DFT results

Within r²SCAN, V₂As (Cmce, #64) is found to have a V 3d electron count per atom (filled states) of 4.0, an E_F-referenced center of mass of the occupied V 3d partial DOS of -1.98 eV, an As 4s electron count per atom (filled states) of 1.6, an E_F-referenced center of mass of the occupied As 4s partial DOS of -12.41 eV, an As 4p electron count per atom (filled states) of 3.9 and an E_F-referenced center of mass of the occupied As 4p partial DOS of -4.60 eV.
Ni3Cu2Zn2 (C2/m) was studied in r²SCAN, where its Ni 3d electron count per atom (filled states) equals 9.0, its E_F-referenced center of mass of the occupied Ni 3d partial DOS equals -1.66 eV, its Cu 3d electron count per atom (filled states) equals 9.8, its E_F-referenced center of mass of the occupied Cu 3d partial DOS equals -3.23 eV, its Zn 3d electron count per atom (filled states) equals 10 and its E_F-referenced center of mass of the occupied Zn 3d partial DOS equals -7.66 eV.
Hf2RuSi2 (Immm) was studied in r²SCAN, where its Hf 5d electron count per atom (filled states) equals 3.1, its E_F-referenced center of mass of the occupied Hf 5d partial DOS equals -2.48 eV, its Ru 4d electron count per atom (filled states) equals 7.4, its E_F-referenced center of mass of the occupied Ru 4d partial DOS equals -2.91 eV, its Si 3p electron count per atom (filled states) equals 2.9 and its E_F-referenced center of mass of the occupied Si 3p partial DOS equals -3.98 eV.
MnAu₈Al₂ (P-1, #2) was studied in r²SCAN, where its Mn 3d electron count per atom (filled states) equals 5.4, its E_F-referenced center of mass of the occupied Mn 3d partial DOS equals -3.66 eV, its Au 5d electron count per atom (filled states) equals 9.7, its E_F-referenced center of mass of the occupied Au 5d partial DOS equals -4.92 eV, its Al 3p electron count per atom (filled states) equals 2.5 and its E_F-referenced center of mass of the occupied Al 3p partial DOS equals -4.39 eV.
Sr₂ScPd₃As₄ (P-4m2, #115) was studied in r²SCAN, where its As 4p electron count per atom (filled states) equals 4.0 and its E_F-referenced center of mass of the occupied As 4p partial DOS equals -3.25 eV.
C₄H₆N₂O₇SSr (P-1, #2) was studied in r2SCAN+rVV10, where its C 2p electron count per atom (filled states) equals 2.2, its occupied C 2p band centre relative to the VBM equals -5.68 eV, its O 2p electron count per atom (filled states) equals 4.9, its occupied O 2p band centre relative to the VBM equals -2.99 eV, its N 2p electron count per atom (filled states) equals 3.6 and its occupied N 2p band centre relative to the VBM equals -3.60 eV.
Within r²SCAN, Tl₂Ti₂O₅ (C2/m, #12) is found to have a Tl 6s electron count per atom (filled states) of 1.8, an occupied Tl 6s band centre relative to the VBM of -3.10 eV, a Tl 6p electron count per atom (filled states) of 0.7, an occupied Tl 6p band centre relative to the VBM of -2.93 eV, a Ti 3d electron count per atom (filled states) of 2.0 and an occupied Ti 3d band centre relative to the VBM of -3.04 eV.
Within r²SCAN, BaIn₂HfF₈ (P2/m, #10) is found to have a Hf 5d electron count per atom (filled states) of 1.4, an occupied Hf 5d band centre relative to the VBM of -5.74 eV, a F 2p electron count per atom (filled states) of 5.6 and an occupied F 2p band centre relative to the VBM of -4.43 eV.
Within r²SCAN, ScHfSi₄ (Amm2, #38) is found to have a Sc 3d electron count per atom (filled states) of 2.1, an E_F-referenced center of mass of the occupied Sc 3d partial DOS of -2.21 eV, a Hf 5d electron count per atom (filled states) of 3.4, an E_F-referenced center of mass of the occupied Hf 5d partial DOS of -2.95 eV, a Si 3p electron count per atom (filled states) of 2.8 and an E_F-referenced center of mass of the occupied Si 3p partial DOS of -3.65 eV.
Within r²SCAN, MgAg₂Al (P4/mmm, #123) is found to have an Ag 4d electron count per atom (filled states) of 9.8, an E_F-referenced center of mass of the occupied Ag 4d partial DOS of -5.96 eV, an Al 3p electron count per atom (filled states) of 2.7 and an E_F-referenced center of mass of the occupied Al 3p partial DOS of -3.98 eV.
Within r²SCAN, Ag₂Ga₅Al₄ (C2/m, #12) is found to have an Al 3p electron count per atom (filled states) of 2.0 and an E_F-referenced center of mass of the occupied Al 3p partial DOS of -4.37 eV.
CaYCo₄Ge₄ (P4/mmm, #123) was studied in r²SCAN, where its Y 4d electron count per atom (filled states) equals 2.2, its E_F-referenced center of mass of the occupied Y 4d partial DOS equals -2.93 eV, its Co 3d electron count per atom (filled states) equals 8.0, its E_F-referenced center of mass of the occupied Co 3d partial DOS equals -2.01 eV, its Ge 4s electron count per atom (filled states) equals 1.4 and its E_F-referenced center of mass of the occupied Ge 4s partial DOS equals -9.35 eV.
Within r²SCAN, La3Sc7Pt4 (C2/m) is found to have a Pt 5d electron count per atom (filled states) of 8.9 and an E_F-referenced center of mass of the occupied Pt 5d partial DOS of -3.70 eV.
Au₅InGa (P4/mmm, #123) was studied in r²SCAN, where its Au 5d electron count per atom (filled states) equals 9.7, its E_F-referenced center of mass of the occupied Au 5d partial DOS equals -4.65 eV, its In 5s electron count per atom (filled states) equals 1.3, its E_F-referenced center of mass of the occupied In 5s partial DOS equals -6.16 eV, its In 5p electron count per atom (filled states) equals 2.3 and its E_F-referenced center of mass of the occupied In 5p partial DOS equals -4.25 eV.
antifluorite K₂Po was studied in r2SCAN+rVV10, where its K 3p electron count per atom (filled states) equals 6.0, its occupied K 3p band centre relative to the VBM equals -13.60 eV, its Po 6p electron count per atom (filled states) equals 5.3 and its occupied Po 6p band centre relative to the VBM equals -0.23 eV.
Within r²SCAN, hexagonal PuH₃ (P6₃/mmc, #194) is found to have a Pu 6d electron count per atom (filled states) of 2.1, an occupied Pu 6d band centre relative to the VBM of -3.93 eV, a Pu 5f electron count per atom (filled states) of 5.3, an occupied Pu 5f band centre relative to the VBM of -0.97 eV, a H 1s electron count per atom (filled states) of 1.0 and an occupied H 1s band centre relative to the VBM of -3.87 eV.